DFT results

| crystal | case | theory | remark | adsorption energy (negative if bound) [eV] |
|---|---|---|---|---|
| SF6 adsorbed on α-cristobalite SiO2(101) with 2.4 OSiMe3 and 2.4 OH per nm² | coverage 0.61 per nm², intact | r²SCAN+rVV10 | not checked against measurements; one of several forms of this termination | -0.25 |